Calculated properties

rev-vdW-DF2 predicts that a sheet of Ge2SSe (P21/c) (2 layers) has a CBM depth below vacuum of 3.72 eV.